Within transition-state theory on r2SCAN+rVV10, a lone Co adatom on the Ni-alloyed Cu(100) surface, with Ni in 25% of top-layer sites (remark: not checked against measurements; the added element's arrangement is assumed; the prefactor is assumed, and may be tenfold off) is found to have an exchange frequency per pathway with a surface atom at 25 °C of 0.00059 s⁻¹, an exchange frequency per pathway with a surface atom at 100 °C of 0.89 s⁻¹, an exchange frequency per pathway with a surface atom at 250 °C of 3800 s⁻¹ and an exchange frequency per pathway with a surface atom at 400 °C of 390000 s⁻¹.
Within transition-state theory on r2SCAN+rVV10, a single W adatom on W(110) with Cu in a quarter of its top layer (remark: not checked against measurements; the added element's arrangement is assumed; the prefactor is assumed, and may be tenfold off) is found to have an exchange frequency per pathway with a surface atom at 25 °C of 1.8e-07 s⁻¹, an exchange frequency per pathway with a surface atom at 100 °C of 0.0013 s⁻¹, an exchange frequency per pathway with a surface atom at 250 °C of 32 s⁻¹ and an exchange frequency per pathway with a surface atom at 400 °C of 8600 s⁻¹.
a Mo self-adatom on Mo(110) with 25 at.% Si in the outermost layer was studied in transition-state theory on r2SCAN+rVV10 (remark: not checked against measurements; the added element's arrangement is assumed; the prefactor is assumed, and may be tenfold off), where its exchange frequency per pathway with a surface atom at 25 °C equals 0.015 s⁻¹, its exchange frequency per pathway with a surface atom at 100 °C equals 12 s⁻¹, its exchange frequency per pathway with a surface atom at 250 °C equals 23000 s⁻¹ and its exchange frequency per pathway with a surface atom at 400 °C equals 1.6e+06 s⁻¹.
a lone Mo adatom on the Pt-alloyed Ta(110) surface, with Pt in 25% of top-layer sites was studied in transition-state theory on r2SCAN+rVV10 (remark: not checked against measurements; the added element's arrangement is assumed; the prefactor is assumed, and may be tenfold off), where its exchange frequency per pathway with a surface atom at 25 °C equals 6.4e-10 s⁻¹, its exchange frequency per pathway with a surface atom at 100 °C equals 1.7e-05 s⁻¹, its exchange frequency per pathway with a surface atom at 250 °C equals 1.9 s⁻¹ and its exchange frequency per pathway with a surface atom at 400 °C equals 1200 s⁻¹.